Computed values

1. Ga3PSb2 in P3m1: SCAN D(E) averaged from about 0.2 eV below to about 0.2 eV above E_F 0.039 states/eV per atom
2. ZrTi3B4 in Pmm2: LAK D(E) averaged from about 0.2 eV below to about 0.2 eV above E_F 0.583 states/eV per atom